Calculated properties

Compound & Symmetry & System & Theory & Remark & Result \\
\hline
TaNb2P3 & Cm & neutral phosphorus self-interstitial (P_i), 48-atom supercell & r2SCAN+SOC & - & theoretical HOMO-LUMO energy gap ΔEHL 0.000 eV \\
CsLi2BiBr6 & R-3 & Ni substituting for Li, 1 in 6 & DD-r2SCANH & - & theoretical HOMO-LUMO energy gap ΔEHL 2.829 eV; total magnetization of the cell 1 μ_B; maximum local spin moment 0.971 μ_B \\
NiCN2 (nickel cyanamide) & Cmcm & arsenic dopant on a nitrogen site (As_N), 1-in-16 replacement & HSE06 & - & theoretical HOMO-LUMO energy gap ΔEHL 1.757 eV; total magnetization of the cell 0.000 μ_B; maximum local spin moment 1.633 μ_B \\
stannite Cu2HgSnTe4 & - & tungsten dopant on a tin site (W_Sn), 1-in-4 replacement & HSE06 & - & theoretical HOMO-LUMO energy gap ΔEHL 0.000 eV \\
zinc-blende gallium(III) nitride & F-43m & manganese dopant on a gallium site (Mn_Ga), 1-in-16 replacement & PBEsol & - & theoretical HOMO-LUMO energy gap ΔEHL 0.000 eV \\
CsAuNH3 & C2/c & mercury dopant on a gold site (Hg_Au), 1-in-8 replacement & r²SCAN & - & theoretical HOMO-LUMO energy gap ΔEHL 0.000 eV \\
SrScCuSeTe2 & Cmcm & - & PBEsol & - & theoretical HOMO-LUMO energy gap ΔEHL 0.173 eV \\
Hg4SSe2Te & I-42m & - & HSE06 & - & theoretical HOMO-LUMO energy gap ΔEHL 0.000 eV \\
NaBiF6 (sodium hexafluorobismuthate) & R-3 & - & DSH & - & theoretical HOMO-LUMO energy gap ΔEHL 9.298 eV \\
In2AlAsSb2 & Pm & neutral antimony-on-indium antisite (Sb_In) (site 4 of 4), 24-atom supercell & optB88-vdW & - & theoretical HOMO-LUMO energy gap ΔEHL 0.000 eV \\
delafossite YCuO2 & R-3m & Ba substituting for Y, 1 in 7 & DD-RSH-CAM & - & theoretical HOMO-LUMO energy gap ΔEHL 1.591 eV; total magnetization of the cell 1 μ_B; maximum local spin moment 0.825 μ_B \\
HfZrTiPd4As4 & P1 & neutral arsenic vacancy (V_As) (next to 4 Pd, 2 Ti and 2 Zr), 33-atom supercell & HSE06 & - & theoretical HOMO-LUMO energy gap ΔEHL 0.000 eV \\
wolframite-type nickel(II) molybdate & - & iridium dopant on a molybdenum site (Ir_Mo), 1-in-4 replacement & r2SCAN+rVV10 & not the ground state & theoretical HOMO-LUMO energy gap ΔEHL 0.184 eV \\
InGa4As4Sb & Cm & - & rVV10 & - & theoretical HOMO-LUMO energy gap ΔEHL 0.141 eV \\
lonsdaleite germanium & - & - & sX-LDA & - & theoretical HOMO-LUMO energy gap ΔEHL 0.045 eV \\
Ta2VO6 & P42/mnm & Ti substituting for Ta, 1 in 8 & HSE06 & not the ground state & theoretical HOMO-LUMO energy gap ΔEHL 0.000 eV; total magnetization of the cell 11 μ_B; maximum local spin moment 2.224 μ_B \\
ScIn2GaN4 & R3m & phosphorus dopant on a nitrogen site (P_N) (next to 3 Ga and 3 In), dopant: P, 25% & HSE06 & - & theoretical HOMO-LUMO energy gap ΔEHL 0.000 eV \\
2H-ScCuO2 & P63/mmc & W substituting for Sc, 12.5% W & LDA+U & - & theoretical HOMO-LUMO energy gap ΔEHL 0.126 eV \\
Pd3ZnO6 & Cmmm & Cu substituting for Zn, 1 in 4 & PBEsol & - & theoretical HOMO-LUMO energy gap ΔEHL 0.000 eV \\
V3Zn2N & P4132 & neutral zinc-on-vanadium antisite (Zn_V), 24-atom supercell & r²SCAN & - & theoretical HOMO-LUMO energy gap ΔEHL 0.000 eV \\
2H-indium(III) arsenide & - & tantalum dopant on an indium site (Ta_In), dopant: Ta, 4.17% & PBEsol & doubtful: the moment doesn't fit the electron count, so bands are partly filled on this k-mesh & theoretical HOMO-LUMO energy gap ΔEHL 0.000 eV \\
In5GaNAs5 & P1 & - & HISS & - & theoretical HOMO-LUMO energy gap ΔEHL 0.073 eV \\
Cu3VS2Te2 & Cmm2 & zinc dopant on a copper site (Zn_Cu) (site 2 of 2), 1-in-12 replacement & r2SCAN+rVV10 & - & theoretical HOMO-LUMO energy gap ΔEHL 0.063 eV \\
MgCd6ZnSe8 & I-4m2 & antimony dopant on a selenium site (Sb_Se) (next to 3 Cd and 1 Mg), 1-in-16 replacement & r2SCAN+rVV10 & - & theoretical HOMO-LUMO energy gap ΔEHL 0.000 eV \\
PtNi3O6 & R3 & Au substituting for Ni (site 3 of 3), 1 in 12 & PBEsol & - & theoretical HOMO-LUMO energy gap ΔEHL 0.000 eV \\
wurtzstannite Cu2MnGeS4 & - & neutral copper-on-germanium antisite (Cu_Ge), 32-atom supercell & LDA & - & theoretical HOMO-LUMO energy gap ΔEHL 0.000 eV \\
Ge3Si & P3 & neutral Si vacancy (site 1 of 3), 72-atom cell & r²SCAN & - & theoretical HOMO-LUMO energy gap ΔEHL 0.000 eV \\
orthorhombic strontium hafnium oxide & Pnma & titanium dopant on a strontium site (Ti_Sr), 1-in-8 replacement & GW (G0W0@HSE06) & - & theoretical HOMO-LUMO energy gap ΔEHL 3.018 eV \\
ScGa3Al2N6 & P-4m2 & zinc dopant on a gallium site (Zn_Ga) (site 1 of 2), 1-in-12 replacement & r²SCAN & - & theoretical HOMO-LUMO energy gap ΔEHL 0.000 eV \\
TlSe-type InGaTe2 & I4/mcm & bismuth dopant on a gallium site (Bi_Ga), 1-in-8 replacement & LDA & - & theoretical HOMO-LUMO energy gap ΔEHL 0.046 eV \\
Cr9LiSi17 & C2 & - & GAM & doubtful: the moment doesn't fit the electron count, so bands are partly filled on this k-mesh & theoretical HOMO-LUMO energy gap ΔEHL 0.000 eV \\
SnGe2SiO8 & P2/m & neutral Si vacancy, 48-atom cell & SCAN0 & - & theoretical HOMO-LUMO energy gap ΔEHL 3.290 eV; total magnetization of the cell 4 μ_B; maximum local spin moment 0.728 μ_B \\